DFT results

Q: What does r2SCAN+rVV10 give for a free-standing (100) film of 4 cation layers cut from body-centred tetragonal (P42/mnm) AlN (Miller indices referred to a 5.3 × 5.3 × 3.1 Å cell, clean surface) (remark: not checked against measurements)?
A: The surface excess stress parallel to the cell edge of length 3.10 Å (positive values indicate tension) is -2.71 N/m, the diagonal component of the surface stress tensor perpendicular to the 3.10 Å lattice vector (tension taken as positive) is -3.08 N/m and the absolute off-diagonal component of the surface stress tensor, with one axis along the 3.10 Å cell edge is 0.00 N/m.